- AuAgHg2 in Pmm2, Pd substituting for Au, under -1.5% of biaxial strain in the (001) plane (on the ordered crystal's own axes), 25% Pd: revTPSS electronic density of states near the Fermi level (within about 0.4 eV) 0.311 states/eV per atom
- monoclinic Al3Cu in C2/m, gallium atom occupying an aluminum lattice site (next to 8 Al and 4 Cu), 2.08% Ga: DFT (PBEsol) electronic density of states near the Fermi level (within about 0.4 eV) 0.331 states/eV per atom
- 1T-TiSe2, under -3.6% of biaxial strain in the (0001) plane: PBE+D3(BJ) electronic density of states near the Fermi level (within about 0.4 eV) 0.352 states/eV per atom
- monoclinic BiBaO3 in C2/m: PBE+D3 electronic density of states near the Fermi level (within about 0.4 eV) 0.049 states/eV per atom
- orthorhombic VTaTi2Si4 in Pmm2, lead atom occupying a vanadium lattice site, 1 in 4: DFT (PBE) electronic density of states near the Fermi level (within about 0.4 eV) 0.608 states/eV per atom
- 1T-PtSe2, neutral platinum self-interstitial, under -2% of biaxial strain in the (0001) plane, 27-atom cell: PBE+D3(BJ) electronic density of states near the Fermi level (within about 0.4 eV) 0.358 states/eV per atom
- cubic Sn4Ge3C in P-43m: DFT (PBEsol) electronic density of states near the Fermi level (within about 0.4 eV) 0.163 states/eV per atom, E_mix (ref. SnC and SnGe, both F-43m) 146.6 meV atom⁻¹
- γ-TiAl in P4/mmm, Zr substituting for Ti, 25% Zr: r2SCAN meta-GGA electronic density of states near the Fermi level (within about 0.4 eV) 0.776 states/eV per atom
- LiMg7 in P-6m2, Ag substituting for Mg (site 1 of 4), 1 in 28: DFT (PBEsol) electronic density of states near the Fermi level (within about 0.4 eV) 0.389 states/eV per atom
- rhombohedral ZrHfCN in R3m, neutral carbon self-interstitial, 28-atom cell: SCAN electronic density of states near the Fermi level (within about 0.4 eV) 0.224 states/eV per atom
- tetragonal Pt2Co5Fe3 in P4/mmm, nickel atom occupying a cobalt lattice site (8-fold site), 1 in 20: DFT (PBE) electronic density of states near the Fermi level (within about 0.4 eV) 0.870 states/eV per atom, spin polarisation in the vicinity of the Fermi level -56.33 %, total spin moment per cell 71.03 Bohr magnetons, highest spin magnetic moment among all atomic sites 2.787 Bohr magnetons
- rhombohedral Ta8C5 in R-3m, neutral tantalum monovacancy (3-fold site), 26-atom cell: LAK electronic density of states near the Fermi level (within about 0.4 eV) 0.390 states/eV per atom
- AuBe5-type ZrNi5 in F-43m, neutral Ni-on-Zr antisite, 24-atom cell: AM05 (remark: doubtful) electronic density of states near the Fermi level (within about 0.4 eV) 1.419 states/eV per atom, spin polarisation in the vicinity of the Fermi level -12.47 %
- trigonal Zr3CN2 in P-3m1: AM05 electronic density of states near the Fermi level (within about 0.4 eV) 0.290 states/eV per atom
- monoclinic GaB6As in C2, neutral boron monovacancy (site 3 of 12), 32-atom cell: DFT (PBE) electronic density of states near the Fermi level (within about 0.4 eV) 0.111 states/eV per atom
- hexagonal In5Ta6 in P63/mmc, lead atom occupying an indium lattice site (next to 9 Ta), 1 in 20: r2SCAN+rVV10 electronic density of states near the Fermi level (within about 0.4 eV) 0.436 states/eV per atom
- PtSeTe in P3m1, As substituting for Se, 1 in 9: PBE+D3(BJ) (remark: doubtful) electronic density of states near the Fermi level (within about 0.4 eV) 0.309 states/eV per atom
- hexagonal TiTaB4 in P6/mmm: r2SCAN meta-GGA electronic density of states near the Fermi level (within about 0.4 eV) 0.233 states/eV per atom
- monoclinic Ni6PdCoGe4Si4 in Cm: DFT (PBE) electronic density of states near the Fermi level (within about 0.4 eV) 0.331 states/eV per atom, E_mix (ref. PdNi3Ge2Si2 and CoNi3Ge2Si2, both Pm) 2.811 meV atom⁻¹
- ThZn4 in I4/mmm, neutral C interstitial, under -1.5% of biaxial strain in the (001) plane, 25-atom cell: DFT (PBEsol) electronic density of states near the Fermi level (within about 0.4 eV) 0.484 states/eV per atom
- NiPS in P213, Se substituting for S, 1 in 8: DFT (PBE) electronic density of states near the Fermi level (within about 0.4 eV) 0.517 states/eV per atom
- monoclinic Ti2ZrNbSi4 in Pm, germanium atom occupying a silicon lattice site (site 1 of 4), 25% Ge: r2SCAN meta-GGA electronic density of states near the Fermi level (within about 0.4 eV) 0.406 states/eV per atom
- orthorhombic MoWTa2Se8 in Pmm2: LAK (remark: doubtful: the average over energy may be far from the value at the Fermi level itself, and can even change the other way) electronic density of states near the Fermi level (within about 0.4 eV) 0.427 states/eV per atom
- TaNbN2 in P31m: DFT-LDA electronic density of states near the Fermi level (within about 0.4 eV) 0.124 states/eV per atom
- orthorhombic Nb2Si3C5 in Imm2, boron atom occupying a carbon lattice site (site 3 of 3), 20% B: AM05 electronic density of states near the Fermi level (within about 0.4 eV) 0.352 states/eV per atom
- monoclinic ordered NiGe0.5Si0.5 in P21/m: r2SCAN meta-GGA electronic density of states near the Fermi level (within about 0.4 eV) 0.291 states/eV per atom
- trigonal HfSnS2Te2 in P3m1: PBE+D3(BJ) electronic density of states near the Fermi level (within about 0.4 eV) 0.310 states/eV per atom
- cubic Ga3Lu in Pm-3m, neutral gallium antisite on the lutetium site, 32-atom cell: DFT (PBEsol) electronic density of states near the Fermi level (within about 0.4 eV) 0.354 states/eV per atom
- hexagonal Ga4YLi in P-6m2, hafnium atom occupying an yttrium lattice site, 25% Hf: rSCAN (remark: doubtful) electronic density of states near the Fermi level (within about 0.4 eV) 0.210 states/eV per atom
- Hf2CSn MAX phase in P63/mmc, oxygen atom occupying a carbon lattice site, 1 in 8: r2SCAN meta-GGA electronic density of states near the Fermi level (within about 0.4 eV) 0.337 states/eV per atom
- Ga4PAsSb2 in P1, neutral As vacancy, 32-atom cell: DFT (PBEsol) electronic density of states near the Fermi level (within about 0.4 eV) 0.202 states/eV per atom
- fcc Cu: DFT (PBE) electronic density of states near the Fermi level (within about 0.4 eV) 0.273 states/eV per atom